Computed values

PtNa2S2 (space group Immm), (010) facet, 13.2 Å thick film by rev-vdW-DF2 (remark: doubtful: it includes the strain energy of another functional's geometry) -> surface energy per unit area 0.51 J/m^2
RaF2 (space group Fm-3m), (111) surface, 11.0 Å film by mBEEF -> ionization potential (IP) 7.54 eV